Formula	Symmetry	System	Theory	Theoretical band gap [eV]
Cd₂SnMgO₄	P4mm	P = 7.5 GPa	PBE+D3	0.39
BaSrTi₂Se₆	P4/mmm	P = 8 GPa	DFT-LDA	0.00
PdFeTe₂Se₂	P2/m	-	GGA-PBEsol	0.00
BiInSb4Te9	-	sheet, -0.8% biaxial strain in its plane	GGA-PBEsol	0.37
ordered Sr₀.₅Ca₀.₅F₂	P4/mmm	-	PBE+D3(BJ)	7.02
BaHg₂As₂	I4/mmm	-	DFT-LDA	0.00
AuCuSn2	R3	-1% biaxial strain in the (0001) plane	RPBE	0.00
W2MoSi6	C222	-3% biaxial strain in the (010) plane	GGA-PBE	0.00